clean MgO(100) surface, surface O atom (bonded to 2 Mg, and to Ti of the adsorbate; 0.7 Å above the adsorbate-free surface's top heavy atom) beside the adsorbed product of the step TiCl4 → TiCl3* + Cl*, θ = 0.71 nm⁻²
functional: r2SCAN+rVV10
remark: the product may have lower forms
shortest O–Mg bond length: 2.05 angstrom
largest bond length d(O–Mg): 2.09 angstrom
length of the O-Ti bond to the adsorbed species: 1.89 angstrom